Crystal	Space group	Case	Functional	Remark	Result	measured
FePd5	Cmmm	-	EAM (force field)	-	bulk modulus 198 GPa	-
PbTe	P6$_{3}$/mmc	-	r2SCAN+rVV10	-	computed band gap 0.36 eV	PbTe (face-centred cubic): band gap = 0.29 eV
HfZrNi2Au2Al2	P3m1	3 + 3 superlattice	r2SCAN-L	-	density of states within about 0.4 eV of the Fermi level 0.469 states/eV per atom	-
ordered Sc$_{0.5}$In$_{0.5}$N	P-4m2	1 + 1 superlattice	DFT (r2SCAN)	-	electron effective mass 0.28 m_e	-
ordered Cd$_{0.5}$Hg$_{0.5}$Se	P-4m2	2 + 2 superlattice	DFT (PBEsol)	-	volume 28.6 Å³/atom	-
NbCo4Cu	F-43m	-	DFT-LDA	-	density of states within about 0.4 eV of the Fermi level 1.327 states/eV per atom; spin polarisation near the Fermi level -43.57 %; largest spin moment on one atom 0.747 μB	-
Nb$_{4}$ScZrHf$_{2}$	Cmm2	2 + 2 superlattice	PET-OMat-S (machine-learned potential)	-	volume 20.6 Å³/atom	-
IrRh$_{3}$	P6$_{3}$/mmc	-	LDA (VWN)	-	density of states within about 0.4 eV of the Fermi level 1.521 states/eV per atom	-
IrSeF	P3m1	-	HSE06+D3	-	volume 17.1 Å³/atom	-
BaLi2O2	I41/amd	-	MS2	doubtful: it includes the strain energy of another functional's geometry	formation energy -2.07 eV/atom	-
TaOF$_{2}$	P4/mmm	-	DFT (PBEsol)	-	density of states within about 0.4 eV of the Fermi level 0.433 states/eV per atom	-
SrLaRh	Cmcm	-	DFT (PBEsol)	-	volume 31.4 Å³/atom	-
NiCoPtIr$_{3}$	Pm	1 + 1 superlattice	DFT (r2SCAN)	-	magnetic moment 0.55 μB/atom	-
CdMgRbCsSb$_{2}$	Pmm2	1 + 1 superlattice	HSEsol	-	electron effective mass 0.18 m_e	-
Rb$_{2}$Pb$_{2}$AsBi	P3m1	-	DFT (PBEsol)	-	shear modulus (Hill average) 11.10 GPa; Young's modulus (Hill average) 28.18 GPa; elastic constant C11 37.01 GPa; elastic constant C12 14.80 GPa; elastic constant C13 13.32 GPa; elastic constant C33 27.93 GPa	-
InScK$_{2}$O$_{4}$	P-6m2	2 + 2 superlattice	DFT-LDA	-	hole mass (harmonic mean over directions) 1.219 m_e	-
Cd2ScN	R-3m	-	hybrid DFT (HSE06)	-	density of states within about 0.4 eV of the Fermi level 0.309 states/eV per atom	-
ordered Mo$_{1.5}$W$_{1.5}$Ge	R-3	2 + 2 superlattice	DFT (PBEsol)	-	density of states within about 0.4 eV of the Fermi level 0.468 states/eV per atom	-
WMoBC$_{2}$	Imm2	1 + 1 superlattice	optPBE-vdW	-	density of states within about 0.4 eV of the Fermi level 0.480 states/eV per atom	-
Mn$_{2}$SSe$_{2}$	-	two-dimensional crystal, two layers, turned 180°, Se over Se	SOGGA	-	computed band gap 0.00 eV	-
PtWSe4	R-3m	2 + 2 superlattice	r2SCAN+rVV10	-	density 8.692 g/cm³; mean distance to the nearest neighbour 2.529 Å; lattice constant a 3.537 Å; lattice constant c 73.52 Å; mean distance from Pt to its 6 nearest neighbours 2.484 Å; mean distance from W to its 6 nearest neighbours 2.575 Å	-
inverse Heusler CoFe$_{2}$Ge	-	-	WC	-	formation energy -0.19 eV/atom	-
A15 Mo$_{3}$Ge	Pm-3n	-	WC	-	density of states within about 0.4 eV of the Fermi level 0.517 states/eV per atom	-
Au$_{3}$Mg	Pmmn	-	DFT-LDA	-	density of states within about 0.4 eV of the Fermi level 0.289 states/eV per atom	-